DFT results

We ran r2SCAN meta-GGA on LaBO3 in C2/c and found that its energy of formation is -3.32 eV/atom.

When NbRbB$_{2}$O$_{6}$ in No. 7 is calculated with r2SCAN meta-GGA, the energy of formation is -2.70 eV/atom.

When PtSc$_{4}$Sb$_{4}$ in No. 215 is calculated with r2SCAN meta-GGA, the energy of formation is -1.08 eV/atom.

When Al$_{4}$Hf$_{2}$C$_{5}$ in No. 166 is calculated with HSE06 hybrid DFT, the energy of formation is -0.48 eV/atom.

When vanadium dioxide in No. 12 is calculated with r2SCAN meta-GGA, the energy of formation is -2.60 eV/atom. Measurements on V2O4 (alpha, P21/c) find a formation enthalpy of -1427.2 kJ/mol (298 K).

When GaMo$_{6}$Si$_{11}$ in No. 11 is calculated with r2SCAN meta-GGA, the energy of formation is -0.42 eV/atom.

When Ga$_{4}$NiN$_{5}$ in No. 115 is calculated with r2SCAN meta-GGA, the energy of formation is -0.41 eV/atom.

We ran r2SCAN meta-GGA on orthorhombic perovskite CuNdO$_{3}$ and found that its energy of formation is -2.22 eV/atom.

When Al$_{11}$Co$_{7}$ in No. 166 is calculated with r2SCAN meta-GGA, the energy of formation is -0.32 eV/atom.

We ran r2SCAN meta-GGA on Sc3HfN3 in Pm-3m and found that its energy of formation is -1.78 eV/atom.

When CdI2-type SiS2 in P-3m1 is calculated with optB86b-vdW, the energy of formation is -0.62 eV/atom. In the lab, SiS2 (Ibam) shows a formation enthalpy of -250.6 kJ/mol (298 K).

When Al$_{7}$In$_{8}$Cu$_{16}$SbS$_{32}$ in No. 81 is calculated with r²SCANh, the energy of formation is -0.79 eV/atom.